Simulation summary

Formula	Space group	Case	Method	Remark	Result
Ti2InGa	P4/mmm	-	MS2	-	DOS within ~0.2 eV of EF 0.683 states/eV per atom; avg. Fermi velocity vF 3.513 10⁵ m/s
GaAl3As2PSb	Pm	+0.5% biaxial strain in the (001) plane	DFT-PBEsol	without LO-TO splitting	highest optical phonon frequency at Γ 402 1/cm
As2OSeS	P1	-	SevenNet-0+D3(BJ) (machine-learned potential)	-	formation enthalpy -0.45 eV/atom
PbCdSe2	P-4m2	-	DFT-PBEsol	-	formation enthalpy -0.39 eV/atom
TiMo3N4	P-6m2	-	DFT-HSE06	-	DOS within ~0.2 eV of EF 0.317 states/eV per atom
AuAgCu2	I4/mmm	-	rev-vdW-DF2	-	formation enthalpy 0.00 eV/atom
SrCu2Se2	I4/mmm	-	PET-MAD-S 1.6 (machine-learned potential)	-	Hill shear modulus 26.31 GPa; Hill-averaged Young's modulus 69.47 GPa; elastic stiffness constant C11 137.9 GPa; elastic stiffness constant C12 14.32 GPa; elastic stiffness constant C13 38.57 GPa; elastic stiffness constant C33 120.1 GPa
SrAg2PbGe	Imm2	-	DFT-HSE06	-	V/N 24.7 A^3/atom
Ca2MgSe3	P-3m1	on the lattice of Ca2MgS3	DFT-PBEsol	-	computed smallest valence-to-conduction band gap at the same k-point 2.755 eV
LaCu2Ge2	I4/mmm	-	DFT-PBEsol	-	basal-plane resistivity due to electron-phonon scattering at 300 K 15.20 μΩ·cm; phonon-limited resistivity along the c axis at 300 K 12.25 μΩ·cm; λep 0.309; mean free path le of conduction electrons at 300 K 11.81 nm
ordered HgS0.5Te0.5	P-4m2	+3% biaxial strain in the (001) plane, other dimensions held	Stillinger-Weber (force field)	-	strain energy per atom 17.14 meV per atom; average in-plane stress (σxx + σyy)/2 (tensile > 0) 3.033 GPa
LaAuOS	Cmme	-	DFT-PBEsol	-	mh* (harmonic average over directions) 0.268 mₑ; Hill shear modulus 33.96 GPa; Hill-averaged Young's modulus 89.96 GPa; Voigt-Reuss-Hill Poisson ratio ν_VRH 0.324; longitudinal acoustic velocity (polycrystalline average) 3.927 km/s
MnPt5	Cmmm	+1% biaxial strain in the (010) plane	DFT-r2SCAN	without LO-TO splitting	highest optical phonon frequency at Γ 214 1/cm
SrPbS2O8	P-3m1	-	DFT-PBEsol	-	V/N 15.9 A^3/atom
K4H2ClBr	P2/m	+3% biaxial strain in the (001) plane	DD-RSH-CAM	-	computed electronic band gap 6.55 eV
Pd2InTi	P4/mmm	-	RPA@r2SCAN	-	formation enthalpy -0.63 eV/atom